iron palladium antimonide (Fe2Pd8Sb) (C2/m, No. 12), (100) face, 20.0 Å thick film; HSE03 (remark: doubtful: it includes the strain energy of another functional's geometry); surface energy: 1.6 J/m^2
Hf3N4 (hafnium(IV) nitride) (C2/m, No. 12); HSE06; formation energy: -1.7 eV atom⁻¹
NaGeP(11-20) slab (P63mc, No. 186), 7.2 Å thick film; HSE06; surface energy: 0.7 J/m^2
Ca-Pd-Bi compound Ca2Pd2Bi (C2/c, No. 15), (100) face, 4.9 Å thick film; HSE06; calculated bandgap energy: 0.0 eV